DFT results

| crystal | symmetry | system | theory | energy relative to the unstrained cell [meV/atom] | shear stress [GPa] |
|---|---|---|---|---|---|
| hexagonal InGaO3 | P63/mmc | +1.5% shear strain between [0001] and [11-20] | PET-OMat-S (machine-learned potential) | 0.737 | 1.310 |